Cu2CdSiTe2S2 [C2], electrons; r²SCAN + SOC; 900 K Seebeck coefficient when doped to 1e+18 carriers per cubic centimeter -454 μV/K; 900 K Seebeck coefficient when doped to 1e+19 carriers per cubic centimeter -276 μV/K; 900 K Seebeck coefficient when doped to 1e+20 carriers per cubic centimeter -158 μV/K
phosphorus nitride imide [P2_12_12_1, #19], electrons in the conduction band; HSE06 + SOC; 900 K Seebeck coefficient when doped to 1e+18 carriers per cubic centimeter -705 μV/K; 900 K Seebeck coefficient when doped to 1e+19 carriers per cubic centimeter -507 μV/K; 900 K Seebeck coefficient when doped to 1e+20 carriers per cubic centimeter -313 μV/K; 900 K Seebeck coefficient when doped to 1e+21 carriers per cubic centimeter -136 μV/K
BaHgS2 [Pmc2_1, #26], holes; HSE06 + SOC; 900 K Seebeck coefficient when doped to 1e+18 carriers per cubic centimeter 720 μV/K; 900 K Seebeck coefficient when doped to 1e+19 carriers per cubic centimeter 521 μV/K; 900 K Seebeck coefficient when doped to 1e+20 carriers per cubic centimeter 326 μV/K; 900 K Seebeck coefficient when doped to 1e+21 carriers per cubic centimeter 146 μV/K
C12H16Br2N2Na2O7S2 [C2, #5], holes; r²SCAN + SOC (remark: The holes are so heavy that they may hop rather than move in bands, which the calculation assumes); 900 K Seebeck coefficient when doped to 1e+18 carriers per cubic centimeter 782 μV/K; 900 K Seebeck coefficient when doped to 1e+19 carriers per cubic centimeter 583 μV/K; 900 K Seebeck coefficient when doped to 1e+20 carriers per cubic centimeter 384 μV/K; 900 K Seebeck coefficient when doped to 1e+21 carriers per cubic centimeter 176 μV/K
In3AsTeSe2 [Cm, #8], electrons in the conduction band; HSE06 + SOC; 900 K Seebeck coefficient when doped to 1e+18 carriers per cubic centimeter -381 μV/K; 900 K Seebeck coefficient when doped to 1e+19 carriers per cubic centimeter -198 μV/K; 900 K Seebeck coefficient when doped to 1e+20 carriers per cubic centimeter -92 μV/K
BaAl2P2 [P2_1/c, #14], holes; r²SCAN + SOC (remark: The undoped crystal's own electrons and holes change the coefficient by 10 μV/K or more up to 10¹⁸ per cm³ at 900 K, and the second set's often at heavier doping and lower temperature too. Those values hang on the gap, and on giving electrons and holes the same relaxation time. r2SCAN usually makes a gap too narrow. HSE06 gives these bands a gap of 1.56 eV); 900 K Seebeck coefficient when doped to 1e+18 carriers per cubic centimeter 672 μV/K; 900 K Seebeck coefficient when doped to 1e+19 carriers per cubic centimeter 497 μV/K; 900 K Seebeck coefficient when doped to 1e+20 carriers per cubic centimeter 300 μV/K; 900 K Seebeck coefficient when doped to 1e+21 carriers per cubic centimeter 112 μV/K
C-type lutetium(III) oxide, electrons in the conduction band; r²SCAN + SOC; 900 K Seebeck coefficient when doped to 1e+18 carriers per cubic centimeter -534 μV/K; 900 K Seebeck coefficient when doped to 1e+19 carriers per cubic centimeter -337 μV/K; 900 K Seebeck coefficient when doped to 1e+20 carriers per cubic centimeter -156 μV/K
CaZrGe2O7 [C2, #5], holes; r²SCAN + SOC; 900 K Seebeck coefficient when doped to 1e+18 carriers per cubic centimeter 828 μV/K; 900 K Seebeck coefficient when doped to 1e+19 carriers per cubic centimeter 630 μV/K; 900 K Seebeck coefficient when doped to 1e+20 carriers per cubic centimeter 432 μV/K; 900 K Seebeck coefficient when doped to 1e+21 carriers per cubic centimeter 236 μV/K
Sr3Sc2TeO9 [P-3m1, #164], holes; HSE06 + SOC; 900 K Seebeck coefficient when doped to 1e+18 carriers per cubic centimeter 797 μV/K; 900 K Seebeck coefficient when doped to 1e+19 carriers per cubic centimeter 599 μV/K; 900 K Seebeck coefficient when doped to 1e+20 carriers per cubic centimeter 402 μV/K; 900 K Seebeck coefficient when doped to 1e+21 carriers per cubic centimeter 214 μV/K
wurtzite indium(III) nitride [P6_3mc, #186], electrons in the conduction band; r²SCAN + SOC (remark: The undoped crystal's own electrons and holes change the coefficient by 10 μV/K or more up to 10¹⁸ per cm³ at 600 K and up to 10¹⁹ at 900 K, and the second set's often at heavier doping and lower temperature too. Those values hang on the gap, and on giving electrons and holes the same relaxation time. r2SCAN usually makes a gap too narrow. HSE06 gives these bands a gap of 0.68 eV); 900 K Seebeck coefficient when doped to 1e+18 carriers per cubic centimeter -85 μV/K; 900 K Seebeck coefficient when doped to 1e+19 carriers per cubic centimeter -92 μV/K
Ba4BiPO [I4mm, #107], holes; HSE06 + SOC; 900 K Seebeck coefficient when doped to 1e+18 carriers per cubic centimeter 343 μV/K; 900 K Seebeck coefficient when doped to 1e+19 carriers per cubic centimeter 334 μV/K; 900 K Seebeck coefficient when doped to 1e+20 carriers per cubic centimeter 159 μV/K; 900 K Seebeck coefficient when doped to 1e+21 carriers per cubic centimeter 57 μV/K
Ba3(BO3)As [P63/mmc], electrons; r²SCAN + SOC; 900 K Seebeck coefficient when doped to 1e+18 carriers per cubic centimeter -732 μV/K; 900 K Seebeck coefficient when doped to 1e+19 carriers per cubic centimeter -534 μV/K; 900 K Seebeck coefficient when doped to 1e+20 carriers per cubic centimeter -338 μV/K; 900 K Seebeck coefficient when doped to 1e+21 carriers per cubic centimeter -160 μV/K
BaGeB2Se6 [P1, #1], electrons in the conduction band; r²SCAN + SOC; 900 K Seebeck coefficient when doped to 1e+18 carriers per cubic centimeter -753 μV/K; 900 K Seebeck coefficient when doped to 1e+19 carriers per cubic centimeter -555 μV/K; 900 K Seebeck coefficient when doped to 1e+20 carriers per cubic centimeter -356 μV/K; 900 K Seebeck coefficient when doped to 1e+21 carriers per cubic centimeter -154 μV/K
ZnIn2TeSe3 [P1, #1], holes; r²SCAN + SOC; 900 K Seebeck coefficient when doped to 1e+18 carriers per cubic centimeter 627 μV/K; 900 K Seebeck coefficient when doped to 1e+19 carriers per cubic centimeter 432 μV/K; 900 K Seebeck coefficient when doped to 1e+20 carriers per cubic centimeter 248 μV/K; 900 K Seebeck coefficient when doped to 1e+21 carriers per cubic centimeter 112 μV/K
K2P2S6 [Immm, #71], electrons in the conduction band; r²SCAN + SOC; 900 K Seebeck coefficient when doped to 1e+18 carriers per cubic centimeter -694 μV/K; 900 K Seebeck coefficient when doped to 1e+19 carriers per cubic centimeter -496 μV/K; 900 K Seebeck coefficient when doped to 1e+20 carriers per cubic centimeter -299 μV/K; 900 K Seebeck coefficient when doped to 1e+21 carriers per cubic centimeter -108 μV/K
tantalum mononitride [I4_1md, #109], holes; r²SCAN + SOC (remark: The undoped crystal's own electrons and holes change the coefficient by 10 μV/K or more up to 10¹⁸ per cm³ at 600 K and up to 10¹⁹ at 900 K, and the second set's often at heavier doping and lower temperature too. Those values hang on the gap, and on giving electrons and holes the same relaxation time. r2SCAN usually makes a gap too narrow. HSE06 gives these bands a gap of 0.75 eV); 900 K Seebeck coefficient when doped to 1e+18 carriers per cubic centimeter 163 μV/K; 900 K Seebeck coefficient when doped to 1e+19 carriers per cubic centimeter 281 μV/K; 900 K Seebeck coefficient when doped to 1e+20 carriers per cubic centimeter 164 μV/K; 900 K Seebeck coefficient when doped to 1e+21 carriers per cubic centimeter 104 μV/K
barium zinc oxide [Cmcm, #63], holes; HSE06 + SOC; 900 K Seebeck coefficient when doped to 1e+18 carriers per cubic centimeter 785 μV/K; 900 K Seebeck coefficient when doped to 1e+19 carriers per cubic centimeter 587 μV/K; 900 K Seebeck coefficient when doped to 1e+20 carriers per cubic centimeter 390 μV/K; 900 K Seebeck coefficient when doped to 1e+21 carriers per cubic centimeter 201 μV/K
ordered W0.75Mo0.25Te0.5Se1.5 [P-6m2, #187], holes; r²SCAN + SOC (remark: The undoped crystal's own electrons and holes change the coefficient by 10 μV/K or more up to 10¹⁸ per cm³ at 600 K and up to 10¹⁹ at 900 K, and the second set's often at heavier doping and lower temperature too. Those values, of which some even have their sign reversed, hang on the gap, and on giving electrons and holes the same relaxation time. r2SCAN usually makes a gap too narrow. HSE06 gives these bands a gap of 1.08 eV); 900 K Seebeck coefficient when doped to 1e+18 carriers per cubic centimeter -170 μV/K; 900 K Seebeck coefficient when doped to 1e+19 carriers per cubic centimeter 349 μV/K; 900 K Seebeck coefficient when doped to 1e+20 carriers per cubic centimeter 296 μV/K; 900 K Seebeck coefficient when doped to 1e+21 carriers per cubic centimeter 114 μV/K
La3PdGa5O14 [P321, #150], electrons in the conduction band; HSE06 + SOC (remark: The electrons are so heavy that they may hop rather than move in bands, which the calculation assumes); 900 K Seebeck coefficient when doped to 1e+18 carriers per cubic centimeter -808 μV/K; 900 K Seebeck coefficient when doped to 1e+19 carriers per cubic centimeter -609 μV/K; 900 K Seebeck coefficient when doped to 1e+20 carriers per cubic centimeter -411 μV/K; 900 K Seebeck coefficient when doped to 1e+21 carriers per cubic centimeter -209 μV/K
Bi3ScS6 [R-3, #148], holes; r²SCAN + SOC (remark: The undoped crystal's own electrons and holes change the coefficient by 10 μV/K or more up to 10¹⁸ per cm³ at 900 K, and the second set's often at heavier doping and lower temperature too. Those values hang on the gap, and on giving electrons and holes the same relaxation time. r2SCAN usually makes a gap too narrow. HSE06 gives these bands a gap of 1.78 eV); 900 K Seebeck coefficient when doped to 1e+18 carriers per cubic centimeter 760 μV/K; 900 K Seebeck coefficient when doped to 1e+19 carriers per cubic centimeter 575 μV/K; 900 K Seebeck coefficient when doped to 1e+20 carriers per cubic centimeter 377 μV/K; 900 K Seebeck coefficient when doped to 1e+21 carriers per cubic centimeter 178 μV/K
TiPdGe [Pnma, #62], holes; r²SCAN + SOC (remark: The undoped crystal's own electrons and holes change the coefficient by 10 μV/K or more up to 10²⁰ per cm³ at 300 K, up to 10²¹ at 600 K and up to 10²¹ at 900 K, and the second set's often at heavier doping and lower temperature too. Those values hang on the overlap, and on giving electrons and holes the same relaxation time. HSE06 gives these bands no gap); 900 K Seebeck coefficient when doped to 1e+18 carriers per cubic centimeter 16 μV/K; 900 K Seebeck coefficient when doped to 1e+19 carriers per cubic centimeter 16 μV/K; 900 K Seebeck coefficient when doped to 1e+20 carriers per cubic centimeter 22 μV/K; 900 K Seebeck coefficient when doped to 1e+21 carriers per cubic centimeter 66 μV/K
aluminium sulphide [R-3c, #167], holes; HSE06 + SOC; 900 K Seebeck coefficient when doped to 1e+18 carriers per cubic centimeter 759 μV/K; 900 K Seebeck coefficient when doped to 1e+19 carriers per cubic centimeter 561 μV/K; 900 K Seebeck coefficient when doped to 1e+20 carriers per cubic centimeter 364 μV/K; 900 K Seebeck coefficient when doped to 1e+21 carriers per cubic centimeter 181 μV/K
SrHgO2 [R-3m, #166], holes; HSE06 + SOC; 900 K Seebeck coefficient when doped to 1e+18 carriers per cubic centimeter 824 μV/K; 900 K Seebeck coefficient when doped to 1e+19 carriers per cubic centimeter 626 μV/K; 900 K Seebeck coefficient when doped to 1e+20 carriers per cubic centimeter 430 μV/K; 900 K Seebeck coefficient when doped to 1e+21 carriers per cubic centimeter 247 μV/K
ScPSe2S2 [P-1, #2], holes; r²SCAN + SOC; 900 K Seebeck coefficient when doped to 1e+18 carriers per cubic centimeter 772 μV/K; 900 K Seebeck coefficient when doped to 1e+19 carriers per cubic centimeter 576 μV/K; 900 K Seebeck coefficient when doped to 1e+20 carriers per cubic centimeter 378 μV/K; 900 K Seebeck coefficient when doped to 1e+21 carriers per cubic centimeter 183 μV/K
hexagonal lanthanum(III) bromide [P6_3/m, #176], holes; r²SCAN + SOC; 900 K Seebeck coefficient when doped to 1e+18 carriers per cubic centimeter 757 μV/K; 900 K Seebeck coefficient when doped to 1e+19 carriers per cubic centimeter 559 μV/K; 900 K Seebeck coefficient when doped to 1e+20 carriers per cubic centimeter 362 μV/K; 900 K Seebeck coefficient when doped to 1e+21 carriers per cubic centimeter 172 μV/K
ordered AlSb0.25As0.75 [P-43m, #215], holes; HSE06 + SOC; 900 K Seebeck coefficient when doped to 1e+18 carriers per cubic centimeter 644 μV/K; 900 K Seebeck coefficient when doped to 1e+19 carriers per cubic centimeter 448 μV/K; 900 K Seebeck coefficient when doped to 1e+20 carriers per cubic centimeter 260 μV/K; 900 K Seebeck coefficient when doped to 1e+21 carriers per cubic centimeter 118 μV/K
wurtzite cadmium(II) oxide, electrons in the conduction band; r²SCAN + SOC (remark: The undoped crystal's own electrons and holes change the coefficient by 10 μV/K or more up to 10¹⁸ per cm³ at 600 K and up to 10¹⁹ at 900 K, and the second set's often at heavier doping and lower temperature too. Those values hang on the gap, and on giving electrons and holes the same relaxation time. r2SCAN usually makes a gap too narrow. HSE06 gives these bands a gap of 1.10 eV); 900 K Seebeck coefficient when doped to 1e+18 carriers per cubic centimeter -109 μV/K; 900 K Seebeck coefficient when doped to 1e+19 carriers per cubic centimeter -117 μV/K; 900 K Seebeck coefficient when doped to 1e+20 carriers per cubic centimeter -73 μV/K
BS2F3 [C2/c], electrons; HSE06 + SOC; 900 K Seebeck coefficient when doped to 1e+18 carriers per cubic centimeter -797 μV/K; 900 K Seebeck coefficient when doped to 1e+19 carriers per cubic centimeter -599 μV/K; 900 K Seebeck coefficient when doped to 1e+20 carriers per cubic centimeter -401 μV/K; 900 K Seebeck coefficient when doped to 1e+21 carriers per cubic centimeter -203 μV/K
La2Cu2O2SeS [P4mm], holes; HSE06 + SOC; 900 K Seebeck coefficient when doped to 1e+18 carriers per cubic centimeter 709 μV/K; 900 K Seebeck coefficient when doped to 1e+19 carriers per cubic centimeter 511 μV/K; 900 K Seebeck coefficient when doped to 1e+20 carriers per cubic centimeter 316 μV/K; 900 K Seebeck coefficient when doped to 1e+21 carriers per cubic centimeter 139 μV/K
Ba3ZrSn2O9 [P-3m1, #164], electrons in the conduction band; r²SCAN + SOC; 900 K Seebeck coefficient when doped to 1e+18 carriers per cubic centimeter -507 μV/K; 900 K Seebeck coefficient when doped to 1e+19 carriers per cubic centimeter -311 μV/K; 900 K Seebeck coefficient when doped to 1e+20 carriers per cubic centimeter -136 μV/K
CuSnIrS4 [Imma, #74], holes; r²SCAN + SOC (remark: The undoped crystal's own electrons and holes change the coefficient by 10 μV/K or more up to 10¹⁹ per cm³ at 900 K, and the second set's often at heavier doping and lower temperature too. Those values hang on the gap, and on giving electrons and holes the same relaxation time. r2SCAN usually makes a gap too narrow. HSE06 gives these bands a gap of 1.54 eV); 900 K Seebeck coefficient when doped to 1e+18 carriers per cubic centimeter 231 μV/K; 900 K Seebeck coefficient when doped to 1e+19 carriers per cubic centimeter 523 μV/K; 900 K Seebeck coefficient when doped to 1e+20 carriers per cubic centimeter 336 μV/K; 900 K Seebeck coefficient when doped to 1e+21 carriers per cubic centimeter 151 μV/K
caesium iodide [Fm-3m, #225], holes; r²SCAN + SOC; 900 K Seebeck coefficient when doped to 1e+18 carriers per cubic centimeter 816 μV/K; 900 K Seebeck coefficient when doped to 1e+19 carriers per cubic centimeter 617 μV/K; 900 K Seebeck coefficient when doped to 1e+20 carriers per cubic centimeter 419 μV/K; 900 K Seebeck coefficient when doped to 1e+21 carriers per cubic centimeter 222 μV/K